Simulation summary

[RPBE on rescaled rev-vdW-DF2 geometries] interstitial phosphorus beneath the stepped Ir(211) surface, 1.4 P/nm², most stable site at a depth of 2.15–4.3 Å (remark: the same calculation in rev-vdW-DF2 missed its lab check on pure metals; metastable, as a structure with a displaced host atom lies over 1 eV lower): phosphorus absorption energy (gas reference: PH₃ minus 3/2 H₂, negative for exothermic uptake) = 2.91 eV, energy relative to adsorbed P = 5.17 eV
[BEEF-vdW on rescaled rev-vdW-DF2 geometries] B at a subsurface interstitial site of the Si-terminated C49-TiSi₂(021) surface, axes a < c < b, 1.2 B atoms/nm², most stable site 2.37 to 4.73 Å deep (remark: the same calculation in rev-vdW-DF2 missed its lab check on pure metals; the real surface would probably be partly covered by its own adatoms; a host atom moved far off its site): boron absorption energy (gas reference: BH₃ minus 3/2 H₂, negative for exothermic uptake) = 0.41 eV, energy relative to adsorbed B = 1.02 eV
[RPBE on rescaled rev-vdW-DF2 geometries] chlorine interstitial in the subsurface region of W(110), 1.8 Cl/nm², most stable site at a depth of 2.15–4.3 Å (remark: the same calculation in rev-vdW-DF2 missed its lab check on pure metals; metastable, as a structure with a displaced host atom lies over 1 eV lower): energy of absorption per Cl atom from HCl gas, releasing ½ H₂ gas (negative for exothermic uptake) = 8.79 eV
[rev-vdW-DF2] sulfur interstitial in the subsurface region of Rh(110), 1.6 S/nm², most stable site at a depth of 2.15–4.3 Å (remark: this method missed its lab check on pure metals; metastable, as a structure with a displaced host atom lies lower): reaction energy for H₂S(g) → S(absorbed) + H₂(g) (negative if exothermic) = 2.16 eV, energy relative to adsorbed S = 4.63 eV